Calculated properties

| formula | symmetry | case | theory | remark | result |
|---|---|---|---|---|---|
| Pt$_5$Ni | Pm | - | PBEsol+DMFT | - | calculated electronic band gap 0.00 eV |
| monoclinic tungsten trioxide | P2$_1$/c | arsenic replacing tungsten (site 2 of 2), site fraction 1/8 | DFT (PBEsol) | doubtful | total spin moment per cell 0.333 μ_B; highest spin magnetic moment among all atomic sites 0.033 μ_B |
| ErCu2Si2 | I4/mmm | (100) surface, 7.8 Å film | DFT (PBEsol) | - | total magnetic moment per atom 0.52 μB per atom |
| ScGaN$_2$ | C2/m | neutral missing nitrogen atom (next to 2 Ga and 4 Sc), supercell of 32 atoms | TASK | - | calculated largest gap near E$_F$ 1.036 eV; calculated gap between the highest occupied and lowest unoccupied levels 0.000 eV |
| Ac$_4$Se$_2$TeSH$_4$ | C2/m | - | HSE06 hybrid DFT | - | E$_f$ -1.63 eV atom⁻¹ |
| Ru$_3$RhAl$_4$ | P4/mmm | cadmium replacing aluminum (next to 4 Rh and 4 Ru), site fraction 1/16 | r²SCAN+SOC | - | ΔE$_{sub}$ 2.90 eV |
| Au$_7$GaSn$_2$Sb$_2$ | I4/mmm | neutral gallium-on-gold antisite defect (10-fold site), 24-atom supercell, elemental reference states | SevenNet-0 (machine-learned potential) | - | E$_f$ -0.51 eV |
| CmSe$_2$ | P4/nmm | arsenic replacing selenium (8-fold site), site fraction 1/16 | DFT-LDA | doubtful | spin polarization P close to the Fermi level -8.70 %; total spin moment per cell 55.34 μ_B |
| Ti$_2$V$_4$W$_3$ | P$\bar{3}$m1 | (10$\bar{1}$1) face, 10.2 Å thick | HSE06 hybrid DFT | doubtful | E$_{vac}$ − E$_F$ 3.66 eV |
| Ag$_2$ZnSiO$_4$ | Pc | arsenic replacing oxygen (site 1 of 4), site fraction 1/16 | r2SCAN meta-GGA | - | total spin moment per cell 1 μ_B; highest spin magnetic moment among all atomic sites 0.202 μ_B |
| Zn$_2$Cr$_3$AlSe$_8$ | R$\bar{3}$m | neutral interstitial chromium, supercell of 28 atoms | r2SCAN meta-GGA | - | maximum displacement of a host atom from its unrelaxed position 0.307 Å |
| BeZnTe$_2$ | P3m1 | - | MACE-MPA-0 (machine-learned potential) | - | C44 21.65 GPa; Poisson's ratio (Voigt–Reuss–Hill average) 0.291; isotropic aggregate V$_P$ 4.155 km s⁻¹; S-wave velocity of the polycrystalline material 2.255 km s⁻¹; elastic Debye temperature θ$_D$ 251.8 K |
| Ag$_3$Cu$_2$ | R$\bar{3}$m | (10$\bar{1}$1) face, 12.0 Å thick | DFT (PBEsol) | - | DOS near E$_F$ (about ±0.2 eV) 0.300 states/eV per atom |
| Hf$_2$Zr$_2$NbN$_5$ | I4mm | - | HSE03 | - | DOS near E$_F$ (about ±0.2 eV) 0.266 states/eV per atom |
| CaYRh$_4$Ge$_4$ | Cmmm | iridium replacing rhodium, site fraction 1/12 | BEEF-vdW | - | DOS near E$_F$ (about ±0.4 eV) 0.471 states/eV per atom |
| V$_3$PdCu | I4mm | (110) face, 8.5 Å thick | optB86b-vdW | - | DOS near E$_F$ (about ±0.2 eV) 1.038 states/eV per atom |
| Sc$_6$SnSe$_5$ | C2/m | indium replacing scandium (site 1 of 2), site fraction 1/24 | r2SCAN meta-GGA | - | DOS near E$_F$ (about ±0.4 eV) 0.503 states/eV per atom |
| Zr2AsN | - | (110) film, about 8 Å thick ({100} on the underlying cubic axes), with P for the outermost As | rev-vdW-DF2 | - | E$_{vac}$ − E$_F$ 3.56 eV |
| Ta$_2$WCo$_9$ | - | (0001)-oriented slab, around 12 Å thick, {111} surface in the parent cubic setting, substitutional Ir on the outermost Co sites | DFT (PBEsol) | - | calculated electronic band gap 0.00 eV |
| NiVO$_4$ | C2/m | - | DFT (PBEsol) | doubtful | volume 10.7 Å^3/atom |
| Mg$_3$Cd$_5$Si$_4$ | P$\bar{4}$3m | - | SCAN | - | E$_f$ 0.05 eV atom⁻¹ |
| Nb3In | Pm-3n | Zn substituting for Nb, 1 in 24 | r²SCAN+SOC | doubtful: it includes the strain energy of another functional's geometry | ΔE$_{sub}$ -0.02 eV |
| MnFe$_3$Se$_4$ | P$\bar{4}$2m | tellurium replacing selenium, site fraction 1/16 | GAM | - | DOS near E$_F$ (about ±0.4 eV) 0.827 states/eV per atom; spin polarization P close to the Fermi level 25.20 %; total spin moment per cell 0.676 μ_B; highest spin magnetic moment among all atomic sites 3.188 μ_B |
| KPbBi | P6$_3$mc | (11$\bar{2}$0) face, 9.3 Å thick | BEEF-vdW | - | calculated electronic band gap 0.00 eV |
| WMoNi$_2$ | P4/mmm | - | r2SCAN meta-GGA | - | lattice constant a 3.725 Å; length of lattice vector c 3.745 Å |
| GaAlTe$_2$ | P$\bar{6}$m2 | zinc replacing gallium, site fraction 1/8 | BEEF-vdW | doubtful: the moment doesn't fit the electron count, so bands are partly filled on this k-mesh | total spin moment per cell 0.552 μ_B; highest spin magnetic moment among all atomic sites 0.025 μ_B |
| ZrNiCuAl | F-43m | (110) surface, 4.3 Å film | HSE12s | - | calculated smallest direct gap 0.395 eV |
| YTa7Se4 | Imm2 | far pair | DFT-LDA | - | DOS near E$_F$ (about ±0.4 eV) 0.519 states/eV per atom |
| Sn$_5$Se$_4$ | P2$_1$/c | - | DFT (PBEsol) | - | bulk modulus 38 GPa |
| Ca$_4$AlSn$_3$ | I4/mcm | - | PET-OMat-S (machine-learned potential) | - | bulk modulus 38 GPa |
| Cd$_3$STe$_2$ | P3m1 | (11$\bar{2}$0) face, 11.1 Å thick | r²SCAN+D3(BJ)-ATM | - | E$_{vac}$ − E$_{VBM}$ 5.63 eV |
| CaLa$_2$Cu$_2$Al$_7$ | C2/m | neutral copper-on-lanthanum antisite defect, supercell of 36 atoms | HISS | - | DOS near E$_F$ (about ±0.4 eV) 0.319 states/eV per atom |